Simulation summary

formula, system, functional, remark, elastic constant C44 [GPa], elastic constant C55 [GPa], elastic constant C66 [GPa]
ZrO2 (polar orthorhombic Pca2₁) doped with Y on 6.25% of the cation sublattice and charge-balanced by vacancies on 1.56% of O sites, "film orientation (001), biaxial strain -2%, alloy model: one Zr30Y2O63 SQS, domain state: single, tensor axes: 1 = long axis, 3 = P direction from the fluorite reference", DFT (LDA), not checked against measurements, 82, 86, 127